DFT results

RPBE predicts that perfect face-centred cubic Cu (smallest cell, too small to slip, elongated along the normal to (22$\bar{1}$) at 0 K without lateral cell relaxation or shear, tensile stress counted positive) has a normal stress (at 0% strain) of 0.0 GPa, a normal stress (at 3% strain) of 5.1 GPa, a normal stress (at 6% strain) of 9.1 GPa, a normal stress (at 9% strain) of 12.3 GPa, a normal stress (at 12% strain) of 14.6 GPa and a normal stress (at 15% strain) of 16.0 GPa.
GGA-PBEsol gives a perfect crystal of C11b MoSi2 (smallest cell, too small to slip, elongated along the normal to (101) at 0 K without lateral cell relaxation or shear, tensile stress counted positive) a normal stress (at 18% strain) of 41.6 GPa, a normal stress (at 21% strain) of 42.6 GPa, a normal stress (at 22.5% strain) of 42.7 GPa, a normal stress (at 23.25% strain) of 42.6 GPa, a normal stress (at 24% strain) of 42.5 GPa and a normal stress (at 27% strain) of 41.9 GPa.